Task: estimate the r²SCAN with HSE06 band edges result for an Er dopant on a Ti site (ErTi) in rutile (TiO2) (remark: the host's gap is unsure; the carriers probably lie mostly on the host's atoms; this method missed its lab check; 4f levels left out).
Answer: transition level (+1/−1) above E_v 0.36 eV and transition level (+1/−1) below E_c 3.02 eV

Task: estimate the r²SCAN+rVV10//rev-vdW-DF2 result for the surface reaction HCOOH(ads) + Cl(ads) → HCOO(ads) + HCl(ads) on Cu(111) (remark: the same calculation in rev-vdW-DF2 missed its lab check; the top lies below the separated reactants or products).
Answer: activation energy relative to the separately adsorbed reactants 0.84 eV